Computed values

Task: estimate the harmonic transition-state theory on rev-vdW-DF2 result for the reaction HF* → F* + H* on Al/Cu-terminated η2-CuAl(001) (axes b < c < a) (remark: this method missed its lab check on barriers).
Answer: base-10 logarithm of the forward reaction rate constant in s⁻¹ at 200 °C 13.0, base-10 logarithm of the forward reaction rate constant in s⁻¹ at 300 °C 13.1, base-10 logarithm of the forward reaction rate constant in s⁻¹ at 400 °C 13.1, log10 of the reverse reaction rate per site in s⁻¹ at unit coverages and 300 °C -2.2 and log10 of the probability of reaction per surface impingement from the gas at 300 °C 0.0

Q: What does DFT-PBEsol give for the layered Ruddlesden-Popper perovskite Sr<sub>4</sub>Sn<sub>3</sub>O<sub>10</sub> (relaxed to zero stress, space group P21/c, axes of the undistorted Ruddlesden-Popper cell, a ≤ b, monodomain at 0 K, strain clamped) (remark: not checked against measurements; the Ruddlesden-Popper cell can't hold tilts that may lower it)?
A: The large-signal permittivity along b over ±1 MV/cm is 17.7, the induced dielectric polarization P<sub>ind</sub> (E ∥ b, 1 MV/cm) is 1.48 μC/cm2 and the W<sub>st</sub> (1 MV/cm, E ∥ b) is 0.74 J/cm³.

Q: What does r2SCAN-D4//ωB97X-D3(BJ) give for the gas-phase ion-pair formation e⁻ + MoCl4(NMe2) → MoCl4⁻ + NMe2⁺ (rearranged) + e⁻ (remark: not checked against measurements)?
A: The reaction threshold energy from thermochemistry at 0 K is 5.27 eV.

Q: What does ωB97M-V/SMD//B3LYP-D4 give for the aqueous reaction HOCl + SiH2(OH)(AsH2) → HCl + SiH2(OH)(OAsH2) (undissociated molecules at 1 mol/L in pure water, no explicit solvent) (remark: checked against only a few measurements)?
A: The free-energy change ΔG from reactants to products at 25 °C is -303.5 kJ mol⁻¹ and the electronic energy change of the reaction is -308.7 kJ mol⁻¹.

Q: What does TASK on r2SCAN+rVV10 geometries give for a shorted capacitor of polar (Pca21) Hf0.5Zr0.5O2 (001) between Ta-ended TaN(111) electrodes (8 cation planes thick, ordered alloy, rock-salt TaN strained to fit the film, abrupt single-domain model, polarization counted from cubic fluorite, with 1/2 O removed and 1/2 F added for each outermost cation at its top interface, polarized toward the top interface) (remark: the same calculation in HSE06 missed its lab check; an electrode reconstructed)?
A: The n-type SBH (polarization away from the interface) is 1.10 eV, the electron barrier height for polarization directed toward the interface is 1.92 eV, the hole barrier Φ<sub>h</sub> at the interface with negative bound polarization charge is 4.25 eV and the hole Schottky barrier height with polarization pointing toward the interface is 3.43 eV.

Q: What does PBE0-D3(BJ) on r2SCAN+rVV10 geometries give for the reaction Si-H + HBr → Si-Br + H2 of one molecule with one Si-H bond in hydrogenated amorphous silicon, with 10% H (modelled as H12Si108) (at one 1.5 Å bond picked as typical, with the attacked Si bonded to H at 1.50, Si at 2.38, Si at 2.39 and Si at 2.41 Å, and the leaving H to 1 Si) (remark: not checked against measurements; a learned potential made the glass; some cells of the glass have a lower form)?
A: The relative energy ΔE of the reactant complex (free gas + empty glass = 0) is 0.84 eV.

Q: What does G0W0@ωB97X-D3(BJ)//ωB97X-D3(BJ) give for gaseous SnCl2(NH3) (name: amminedichlorotin) (remark: not checked against measurements)?
A: The binding energy of occupied level 8, counted from the highest, with levels of like energy grouped is 18.6 eV, the binding energy of occupied level 9, counted from the highest, with levels of like energy grouped is 23.8 eV and the binding energy of occupied level 10, counted from the highest, with levels of like energy grouped is 29.6 eV.

Task: estimate the r2SCAN on HSE06 geometries result for a Fe substitutional on Ga adjacent to a P substitutional on N in wurtzite GaN (space group P6<sub>3</sub>mc, No. 186) (charge 0, spin 5/2, about C3v symmetry, nucleus: Ga with 4 N at 1.94 to 1.96 Å, 3.22 Å from the atom with the most spin, mean of 6 alike) (remark: the isotropic part lacks core polarization; in a test radical the isotropic part was over 25% off the all-electron value).
Answer: Fermi contact term for ⁶⁹Ga 8.83 MHz and anisotropic part (A∥ − a<sub>iso</sub>)/2 of the ⁶⁹Ga hyperfine interaction 1.02 MHz

Task: estimate the HSE06-D3//r2SCAN+rVV10 result for EtOH adsorbed on Ge(111), with one Cl on each top Ge atom (adsorbed as the whole molecule, 0.80 per square nanometre) (remark: not checked against measurements).
Answer: E<sub>ads</sub> (negative for stable adsorption) -0.24 eV

Q: What does r2SCAN+rVV10 give for the band of the O-H stretch of hydrogen-bonded OH bonded to two Hf (one mode per cell) at the reacting site before the step O-H* + MoO2Cl2 → O-MoO2Cl* + HCl on HfO<sub>2</sub> (amorphous, surface OH: 6.7 nm⁻²) (supercell cross-section 1.2 nm²) (remark: one small patch, and a learned potential made the glass)?
A: The mean length of the bonds involved in the stretch is 0.978 Å, the longitudinal Cartesian force constant between the bonded atoms is 43.0 eV/Å² and the H···O H-bond distance is 2.18 Å.

Q: What does RPBE ΔSCF on r2SCAN+rVV10 geometries give for an O atom (in CO; bonded to C) of the adsorbed product of the step CoCp(CO)2 → Co(C5H5)(CO)* + CO* on bare Cu(111) (coverage 1.14 per nm²) (remark: not checked against measurements; not fully relaxed in its magnetic state; the product may have lower forms)?
A: The ΔE<sub>B</sub>(O 1s) + Φ(adsorbate-free surface), relative to gaseous (C5H5)Co(CO)2, O bonded to C is -2.87 eV.

Q: What does LAK ΔSCF on r2SCAN geometries give for an O atom (of a hydroxyl; neighbours Ga at 1.88 Å (which has 4 O), Ga at 1.94 Å (5 O); H at 0.976 Å; 0.98 Å from the defect) at interstitial H (charge +1; as a hydroxyl; nearest metals Ga at 2.4 Å, Ga at 2.5 Å, Ga at 3.0 Å, Ga at 3.1 Å and Ga at 3.2 Å) in am-Ga<sub>2</sub>O<sub>3</sub> (remark: a learned potential made the glass; without the cell's charged background, about 0.2 eV higher per unit of positive charge)?
A: The E<sub>B</sub>(O 1s) − ⟨E<sub>B</sub>(O 1s, defect-free film)⟩ is 2.08 eV.

Task: estimate the HSE06-D3(BJ)//r2SCAN+rVV10 with a ωB97M-V cluster correction result for the reaction O-H* + SiF4 → O-SiF3* + HF (first ligand exchange) on α-cristobalite SiO<sub>2</sub>(101) surface with 4.9 single silanol groups/nm² (slab area 1.63 nm² per cell) (remark: not checked against measurements).
Answer: binding energy of the reactant to the surface (negative if bound) -0.34 eV, energy of the separated products relative to the separated reactants 0.02 eV, energy change on going from infinitely separated reactants to surface-bound products, before any desorb -0.33 eV and volatile by-product desorption energy 0.35 eV

Q: What does DFT-PBEsol give for a single tantalum adatom at a close-packed step of V(110) (remark: the same calculation in r2SCAN+rVV10 missed its lab check on barriers; the adatom is metastable, as it's lower once it enters or rearranges the surface)?
A: The E<sub>a</sub> for hopping on the upper terrace is 0.200 eV, the step-edge diffusion barrier (hopping along the step's foot) is 0.257 eV, the activation energy for hopping down over the step edge, starting at the upper edge is 1.571 eV, the Ehrlich–Schwöbel barrier via hopping (saddle-point energy at the step minus that on the terrace) is 1.393 eV, the descent saddle-point energy for the exchange mechanism, relative to the upper-edge adsorption site is 0.073 eV and the E<sub>ES</sub> (exchange), descent saddle relative to terrace saddle is -0.105 eV.

Task: estimate the DFT-r2SCAN result for Cl hopping between interstitial positions in orthorhombic MoN (space group Pnma, No. 62) (Cl on a N site with the N atom pushed out at rest, highest saddle for 3D diffusion, Cl coordinated by 4 Mo and 5 N, host Mo and N displaced from lattice sites) (remark: rough, from a coarse k-mesh).
Answer: defect relaxation volume 25.2 Å3

Q: What does DFT-r2SCAN give for an O atom (bonded to 1 In, 1 Ga and 2 Zn; 2.78 Å from the defect) at an O vacancy with one H 2.4 Å away (charge -1; as H on metal; the missing O was bonded to 3 Ga; the metals nearest to the vacant site are Ga at 1.4 Å, Zn at 2.0 Å, Ga at 2.3 Å, Zn at 3.0 Å and Ga at 3.2 Å) in amorphous multicomponent oxide with In, Ga and Zn cations in a mole ratio of 1:2:1 (remark: such values missed their lab check; a learned potential made the glass; metals trap two of the electrons, and in HSE06 such forms are almost never as stable as charge +1)?
A: The ¹⁷O C_Q is -3.19 MHz and the quadrupolar asymmetry parameter η<sub>Q</sub> is 0.26.

Task: estimate the r2SCAN+rVV10//rev-vdW-DF2 result for CH<sub>3</sub>CH<sub>2</sub>CHC adsorbed on the Ir(100) surface (remark: the same calculation in rev-vdW-DF2 missed its lab check).
Answer: E<sub>f</sub> (vs. CH<sub>4</sub>(g), H<sub>2</sub>(g)) 2.44 eV

Task: estimate the ωB97X-D3(BJ) result for the transition state of the gas-phase oxidative addition Pt(acac)2 + CH3OH → PtH(CH3O)(acac)2 (singlet path; acac: acetylacetonate).
Answer: O···H separation in the bond undergoing cleavage 1.38 Å, Mayer bond order (MBO) of the O–H bond being broken 0.34, forming Pt–O bond length 2.02 Å, MBO of the forming Pt–O bond 0.62, forming Pt–H bond length 1.60 Å and MBO of the forming Pt–H bond 0.64

Q: What does HSE06 on r2SCAN geometries give for an O atom (neighbours Ga at 1.97 Å (which has 4 O), Zn at 1.97 Å (4 O), Ga at 1.98 Å (4 O), Zn at 2.13 Å (4 O); 2.61 Å from the defect) at an O vacancy holding two H (charge 0; as two H on metals; the missing O was bonded to 2 Ga and 1 Zn; nearest metals Ga at 1.8 Å, Zn at 2.0 Å, Zn at 3.0 Å, Zn at 3.1 Å and Ga at 3.2 Å) in non-crystalline Ga-Zn oxide of metal composition Ga:Zn = 1:1 (remark: such values missed their lab check; a learned potential made the glass; includes a lasting rearrangement of the glass)?
A: The ¹⁷O C_Q is 5.52 MHz and the quadrupolar asymmetry parameter η<sub>Q</sub> is 0.87.

Task: estimate the DFT-PBEsol result for a single iron adatom at an A-type step, with its square microfacet, on Pt(111).
Answer: distance to the closest Pt atom at the foot of the step 2.44 Å, Bader charge at the step's foot 0.77 e and unsigned Hirshfeld atomic spin moment at the foot of the step 3.44 Bohr magnetons

Task: estimate the HSE06 ΔSCF on r2SCAN+rVV10 geometries result for a Si atom (in SiH3; bonded to 3 H, and to S of the surface) of the adsorbed product of the step S-H* + SiH3(NiPr2) → S-SiH3* + HNiPr2 on zinc-blende ZnS(110) with mixed molecular and dissociated H<sub>2</sub>S, one per top Zn, one third as SH and H (adsorbate coverage of 0.82 per nm²) (remark: not checked against measurements; the surface is metastable, as it has a lower form; the product may have lower forms).
Answer: Si 2p3/2 photoelectron binding-energy shift ΔE<sub>b</sub>, taking Si bonded to 3 H and N in gaseous SiH<sub>3</sub>(NiPr<sub>2</sub>) as zero -0.96 eV

Task: estimate the r2SCAN+rVV10//rev-vdW-DF2 result for CH<sub>3</sub>OH* dissociation to CH<sub>2</sub>OH* + H* on C<sub>2</sub>H<sub>5</sub>/Ru(0001) with 5.9 C<sub>2</sub>H<sub>5</sub> species/nm² (cell cross-section 1.02 nm^2) (remark: the same calculation in rev-vdW-DF2 missed its lab check on clean surfaces' barriers; the barrier may be too high, as the path starts above the reactants' lowest state; it binds differently on the clean surface).
Answer: ΔE<sub>TS</sub> relative to the clean surface (gas-phase reference for both) 1.04 eV

Task: estimate the r2SCAN+rVV10//rev-vdW-DF2 result for SiH3Cl adsorbed on Si-terminated C54-TiSi2(111) precovered with 3.7 N(CH3)2 per nm² (1.36 nm² cell) (remark: the same calculation in rev-vdW-DF2 missed its lab check on clean surfaces; an adsorbed state may be short-lived; it may split as it lands; a pose with a barely broken bond is lower).
Answer: change in adsorption energy relative to the clean surface (positive = weaker binding) -0.03 eV

Task: estimate the DD-RSH-CAM result for an Ag substitutional on Al in monoclinic YAl<sub>3</sub>N<sub>4</sub> (space group Cm, No. 8) (atomically ordered alloy, substitution at the 2a Wyckoff site, 4 neighbouring N atoms, average site–N distance 1.96 Å).
Answer: ZPL (e⁻ capture at q = -1) 2.49 eV, reorganization energy for electron capture by the q = -1 defect 0.57 eV, mean energy of the phonons coupled to electron capture by a center of charge -1 69 meV, S (Huang–Rhys, lower bound) for e⁻ capture at q = -1 8.3, classical CC-diagram barrier to nonradiative electron trapping by a defect of charge -1 1.62 eV and luminescence peak if a centre of charge -1 captures an electron radiatively 1.92 eV

Task: estimate the DFT-r2SCAN result for a N substitutional on O adjacent to a Zn vacancy defect in wurtzite ZnO (total magnetic moment 2 μB for q = +1 and 1 μB for q = 0, metastable configuration at q = +1) (remark: one charge is never the lowest (negative U); from an extrapolated curve; such barriers missed their lab check, and real ones can be far lower).
Answer: classical electron capture barrier at charge +1 from the configuration coordinate diagram 0.17 eV, electron capture barrier from Marcus theory (initial charge state +1) 0.14 eV and E<sub>b</sub> (Marcus), hole capture, q = 0 0.01 eV

Q: What does DFT-r2SCAN give for an O atom (bonded to 2 In and 1 Ga; 3.66 Å from the defect) at an O vacancy (charge 0; the missing O was bonded to 2 In and 2 Ga; nearest metals In at 1.9 Å, Ga at 1.9 Å, Ga at 2.4 Å, In at 2.4 Å and In at 3.6 Å) in amorphous multicomponent oxide with In, Ga and Zn cations in a mole ratio of 2:3:1 (remark: not checked against measurements; a learned potential made the glass; with the core hole its sign may differ)?
A: The O 1s binding energy shift without final-state effects, relative to the O average in the defect-free film is -0.18 eV and the change in the atom's initial-state O 1s binding energy on introducing the defect is -0.17 eV.

Q: What does ωB97M-V//ωB97X-D3(BJ) give for the product complex of the gas-phase ligand exchange Hf(N(CH3)2)3Cp + AlH3 → HfH(N(CH3)2)2Cp + AlH2(N(CH3)2) (singlet) (remark: not checked against measurements)?
A: The enthalpy change from the free reactants at 298 K is -176.8 kJ mol⁻¹.

Task: estimate the DFT-PBEsol result for vacancy-compensated Ca-doped ZrO<sub>2</sub> (monoclinic, P21/c) with 6.25% Ca on cation sites and 3.12% vacancies on O sites (on a (001) polar-phase template at +2% epitaxial strain, in its own energetically favored orientation, one Zr<sub>30</sub>Ca<sub>2</sub>O<sub>62</sub> quasirandom configuration) (remark: not checked against measurements).
Answer: min(a<sub>pc</sub>, b<sub>pc</sub>, c<sub>pc</sub>) 5.166 Å, intermediate axis length of the pseudocubic unit cell 5.180 Å and longest pseudocubic lattice parameter 5.310 Å

Q: What does r2SCAN+rVV10 give for a single Al adatom on Si(111), with one F on each top Si atom (remark: an idealized termination)?
A: The nearest-neighbor F distance at the saddle point of the minimum-barrier hop is 1.92 Å, the h<sub>TS</sub> of the easiest hop (zero at the clean surface's outermost atom) is 1.33 Å and the magnitude of the adatom's Hirshfeld magnetic moment (spin only) at the easiest hop's transition state is 0.00 Bohr magnetons.

Task: estimate the ωB97M-V//ωB97X-D3(BJ) result for the gas-phase ion-pair formation e⁻ + NbF5(OMe2) → NbF4(OMe2)⁺ + F⁻ + e⁻ (remark: not checked against measurements).
Answer: reaction threshold energy from thermochemistry at 0 K 9.07 eV

Q: What does DFT-r2SCAN give for an O atom (neighbours Ga at 1.90 Å (which has 3 O), Zn at 1.99 Å (4 O), Ga at 2.14 Å (5 O), Zn at 2.15 Å (4 O); 5.56 Å from the defect) at an O vacancy holding one H (charge 0; as H on metal; the missing O was bonded to 2 Ga and 1 Zn; nearest metals Ga at 1.8 Å, Ga at 1.8 Å, Zn at 2.2 Å, Ga at 3.0 Å and Zn at 3.1 Å) in non-crystalline Ga-Zn oxide of metal composition Ga:Zn = 2:1 (remark: not checked against measurements; a learned potential made the glass; this form is never the stable one in HSE06)?
A: The isotropic component of the ¹⁷O hyperfine tensor is -46.9 MHz, the ¹⁷O hyperfine coupling A<sub>xx</sub> (smallest-magnitude principal value) is -36.7 MHz, the ¹⁷O hyperfine principal value (intermediate in magnitude) is -36.9 MHz and the principal ¹⁷O hyperfine coupling constant of largest magnitude is -67.0 MHz.

Q: What does DD-r2SCAN give for interstitial C in monoclinic ZrO<sub>2</sub> (space group P2<sub>1</sub>/c, No. 14) (total magnetic moment 1 μB for q = +3 and 0 μB for q = +2, metastable configuration at q = +3) (remark: one charge is never the lowest (negative U); such values missed their lab check)?
A: The photon energy of vertical emission on electron capture at charge +3, if radiative is 2.96 eV and the vertical excitation energy from the defect level to the CBM, initial charge state +2 is 5.94 eV.